When the (001) Cu2NiSn surface in Cmcm, No. 63 (slab thickness = 4.3 Å) is calculated with RPBE (remark: doubtful), the mean density of states in a window of roughly ±0.2 eV centred on EF is 0.635 states/eV per atom.
We ran DFT-LDA on the (11-20) HfMoN2 surface in P-6m2, No. 187 (slab thickness = 4.4 Å) and found that its IP is 3.47 eV.
We ran PBE+D3(BJ) on HfSSnTe3 in Pm, No. 6 and found that its volume is 29.2 Å³/atom.
When the (110) O2Si surface in I-4, No. 82 (slab thickness = 18.8 Å) is calculated with GGA-PBE, the average nearest-neighbor distance ⟨dNN⟩ is 1.612 Å, the film thickness measured between the outermost atomic centers is 18.26 Å and the minimum distance between any two atoms is 1.527 Å.
When a niobium substitutional on molybdenum in MoSSe3W in P3m1, No. 156 (substituted fraction x = 1/4) is calculated with PBE+D3(BJ), the calculated gap between the highest occupied and lowest unoccupied levels is 0.000 eV.
We ran SevenNet-l3i5+D3(BJ) (machine-learned potential) on Ge2O6Ti in C2, No. 5 and found that its shear modulus (VRH average) is 15.82 GPa, its modulus of elasticity (Hill average) is 38.28 GPa, its maximum phonon frequency at Γ (simulation cell) is 924.3 cm^-1, its GeO2–TiO2 mixing energy (P3121 endmembers as reference) is -4.772 meV/atom, its Hill-averaged Poisson ratio is 0.210 and its polycrystalline longitudinal elastic wave velocity vl is 3.497 km s⁻¹.
When IrO4Ru in Cmmm, No. 65 is calculated with LAK, the mean density of states in a window of roughly ±0.4 eV centred on EF is 0.466 states/eV per atom.
We ran PW91 on Sr3Zn6Sb5As in P31m and found that its volume is 27.2 Å³/atom.
When Pb substituting for As (next to 6 Hf and 3 Ru) in Hf2Ru2AsP in P-6 (1 in 6) is calculated with GGA-PBE, the mean density of states in a window of roughly ±0.4 eV centred on EF is 0.493 states/eV per atom.
When a neutral vacancy on the gallium sublattice (next to 4 P) in AsGa3P2 in I-4m2, No. 119 (30-atom simulation cell) is calculated with GGA-PBEsol (remark: doubtful), the cell spin magnetic moment is 1.066 Bohr magnetons.
We ran GGA-PBEsol on a (10-10)-oriented slab of Al3Cu2Ni (approx. thickness: 7 Å, orientation: {211} (parent cubic basis)) and found that its mean density of states in a window of roughly ±0.2 eV centred on EF is 0.401 states/eV per atom.
When a two-dimensional crystal of BrC2IY2 in Cm, No. 8 (1-layer-thick film) is calculated with DFT-LDA, the calculated VBM–CBM gap is 0.00 eV.